Calculated properties

Q: What does PET-OMAD-S (machine-learned potential) give for a nanosheet of ZrPtSSe3 (-0.75% biaxial strain in its plane)?
A: The total energy per atom referenced to zero strain is 0.973 meV per atom and the mean in-plane 2D stress (positive = tensile) is -0.576 N/m.

Q: What does PET-OMat-S+D3(BJ) (machine-learned potential) give for Nb2ZnCdS7 in C2, #5 (-1.5% biaxial strain in the (001) plane)?
A: The atomic volume is 23.2 Å3/atom.